Calculated properties

When InLa2 [Pnma, No. 62] is calculated with r²SCAN, the plasma frequency is 1.89 eV, the rms Fermi velocity is 2.15 ×10⁵ m/s, the resistivity times mean free path is 33.3 ×10⁻¹⁶ Ω m², the lowest plasma frequency is 1.82 eV, the highest plasma frequency is 1.98 eV and the resistivity times mean free path along best axis is 31.2 ×10⁻¹⁶ Ω m².

When La2ZnIn3 [Fmmm] is calculated with r²SCAN, the absorption of a small sphere in water (400 to 700 nm) is 18 μm²/μm³ and the absorption of a small sphere in water (700 to 1350 nm) is 5.0 μm²/μm³.

When CFeMgSc2 [P4/mmm, No. 123] is calculated with r²SCAN, the absorption of a small sphere in water (400 to 700 nm) is 18 μm²/μm³ and the absorption of a small sphere in water (700 to 1350 nm) is 7.3 μm²/μm³.

When Rh3Si5U2 [Ibam, No. 72] is calculated with r²SCAN, the plasma frequency is 1.70 eV, the rms Fermi velocity is 1.75 ×10⁵ m/s, the resistivity times mean free path is 33.1 ×10⁻¹⁶ Ω m², the lowest plasma frequency is 1.39 eV, the highest plasma frequency is 1.91 eV and the resistivity times mean free path along best axis is 28.1 ×10⁻¹⁶ Ω m².

We ran r²SCAN+rVV10 on CuPt2Te4 [Cmmm, No. 65] and found that its colour CIELAB (L*) is 78, its colour CIELAB (a*) is -2, its colour CIELAB (b*) is 1 and its colour CIELAB (C*) is 2.

When Co4Ga3Mn [Pmmm, No. 47] is calculated with r²SCAN, the reflectance (450 nm) is 48 %, the reflectance (550 nm) is 47 %, the reflectance (633 nm) is 48 % and the reflectance (650 nm) is 48 %.

We ran HSE on FeN2W [P63/mmc, No. 194] and found that its computed least direct gap is 1.53 eV.

We ran r²SCAN+rVV10 shifted to the HSE06 gap on K2SnGeBr6 [R3] and found that its computed onset above band gap is 0.03 eV, its onset of direct absorption at 10 per μm is 2.83 eV, its direct absorption at 589 nm is 0.00 per μm and its efficiency of an ideal solar cell 0.5 μm thick by direct absorption is 18.4 %.

We ran r²SCAN+U on Magnéli phase O17V9 and found that its shear modulus is 105 GPa, its Young's modulus is 271 GPa, its Poisson ratio is 0.29, its density is 4.65 g/cm³, its hydrostatic bulk modulus is 213 GPa and its universal anisotropy index is 0.42.

We ran r²SCAN+rVV10 on ClGeSb [P2/m, No. 10] and found that its field gradient Vzz (Ge) is 13.7 ×10²¹ V/m², its field gradient's asymmetry (Ge) is 0.18, its quadrupole coupling size (Ge) is 64.7 MHz, its highest NQR line (Ge) is 10.8 MHz, its field gradient Vzz (Sb) is -17.8 ×10²¹ V/m² and its field gradient's asymmetry (Sb) is 0.00.

We ran r²SCAN on Cu4Si2Sr3 [C2/m, No. 12] and found that its elastic constant (C44) is 45.1 GPa, its elastic constant (C55) is 18.7 GPa, its elastic constant (C66) is 22.3 GPa, its elastic constant (C15) is -10.6 GPa, its elastic constant (C25) is -0.1 GPa and its elastic constant (C35) is 1.5 GPa.

When Cu3Ga8Sc3 [Immm, No. 71] is calculated with r²SCAN, the interband ε2 (3 eV) is 21 and the interband ε2 (5 eV) is 9.3.

When Sr2Pb2Cu3CmO8 [P2/m] is calculated with r²SCAN, the volume is 15 Å³ per atom.

When CoPdTa [Cmcm, No. 63] is calculated with r²SCAN, the interband ε2 (3 eV) is 23 and the interband ε2 (5 eV) is 12.

When Bi3Pt3O11 [Pn-3] is calculated with r²SCAN, the shear modulus is 64.2 GPa, the Young's modulus is 170 GPa, the Poisson ratio is 0.32, the density is 11.1 g/cm³, the hydrostatic bulk modulus is 161 GPa and the universal anisotropy index is 0.13.

When double perovskite Ba2O6ScTa is calculated with r²SCAN, the field gradient Vzz (Ba) is 0.00 ×10²¹ V/m², the field gradient Vzz (Sc) is 0.00 ×10²¹ V/m², the field gradient Vzz (Ta) is 0.00 ×10²¹ V/m², the field gradient Vzz (O) is 0.54 ×10²¹ V/m², the field gradient's asymmetry (O) is 0.00 and the quadrupole coupling size (O) is 0.333 MHz.

When BiMg6Pd5 [Immm, No. 71] is calculated with r²SCAN, the reflectance (450 nm) is 63 %, the reflectance (550 nm) is 69 %, the reflectance (633 nm) is 69 % and the reflectance (650 nm) is 70 %.

We ran r²SCAN+rVV10 on I-Cu2Se4W and found that its shear modulus is 19.5 GPa, its Young's modulus is 47.9 GPa, its Poisson ratio is 0.23, its density is 6.33 g/cm³, its hydrostatic bulk modulus is 25.0 GPa and its universal anisotropy index is 1.8.

We ran r²SCAN+U on SrGaMoO5 [C2/c] and found that its hole mass (along c) is 0.97 m_e, its hole mass (along b) is 31 m_e and its hole mass (normal to the bc plane) is 35 m_e.

We ran r²SCAN on Ca2N4TaTi [P2/m, No. 10] and found that its permittivity at 633 nm (ε1) is 6.2 and its permittivity at 633 nm (ε2) is 0.73.

When Sr2PdO4 [Pbam] is calculated with r²SCAN shifted to the HSE06 gap, the refractive index at 589 nm (along a) is 2.42, the refractive index at 589 nm (along b) is 2.34 and the refractive index at 589 nm (along c) is 2.67.

When ErPt [Pnma, No. 62] is calculated with r²SCAN, the absorption of a small sphere in water (400 to 700 nm) is 16 μm²/μm³ and the absorption of a small sphere in water (700 to 1350 nm) is 6.3 μm²/μm³.

When Cu2F6In [Pnnm, No. 58] is calculated with r²SCAN+U, the mean Bader basin volume (Cu) is 11.1 Å³, the mean Bader basin volume (In) is 11.4 Å³ and the mean Bader basin volume (F) is 14.7 Å³.

We ran r²SCAN+rVV10 shifted to the HSE06 gap on C15H10O6Zn [P2/c, No. 13] and found that its refractive index at 589 nm (along c) is 1.61, its refractive index at 589 nm (along b) is 1.97 and its refractive index at 589 nm (perpendicular to the bc plane) is 2.11.

We ran r²SCAN on Ca2AgSn2 [C2/m] and found that its elastic constant (C11) is 82.8 GPa, its elastic constant (C12) is 28.3 GPa, its elastic constant (C13) is 30.7 GPa, its elastic constant (C22) is 96.2 GPa, its elastic constant (C23) is 32.7 GPa and its elastic constant (C33) is 81.0 GPa.

When C3Sn2Ti5 [R-3m, No. 166] is calculated with r²SCAN, the field gradient Vzz (Sn) is -29.3 ×10²¹ V/m² and the field gradient's asymmetry (Sn) is 0.00.

When BaPtV2O8 [P-3] is calculated with r²SCAN with spin–orbit coupling, the valence spin splitting is 0.00 meV, the valence spin splitting coefficient α is 0.00 eV Å, the conduction spin splitting is 0.00 meV and the conduction spin splitting coefficient α is 0.00 eV Å.

When Ca2F8SrV [P2/m, No. 10] is calculated with r²SCAN+U, the mean Bader charge (Sr) is 1.71 e, the mean Bader charge (Ca) is 1.70 e, the mean Bader charge (V) is 1.64 e and the mean Bader charge (F) is -0.84 e.

When Rb2Se2S [Cmc21] is calculated with HSE, the computed least direct gap is 2.06 eV and the computed band gap with spin-orbit coupling is 1.86 eV.

When F11Hf2NaV [C2/m, No. 12] is calculated with r²SCAN+U, the bulk over shear modulus is 2.46, the longitudinal sound speed is 4.73 km/s, the transverse sound speed is 2.43 km/s, the mean sound speed is 2.72 km/s, the Debye temperature is 333 K and the minimum lattice thermal conductivity is 0.90 W/(m K).

When MnO6OsRb [P312, No. 149] is calculated with r²SCAN, the quadrupole coupling size (Mn) is 4.30 MHz, the highest NQR line (Mn) is 1.19 MHz, the field gradient Vzz (O) is -4.30 ×10²¹ V/m², the field gradient's asymmetry (O) is 0.92, the quadrupole coupling size (O) is 2.66 MHz and the highest NQR line (O) is 0.713 MHz.

We ran r²SCAN+U on Ba3O9PuU2 [Cm, No. 8] and found that its formation energy is -3.4 eV per atom.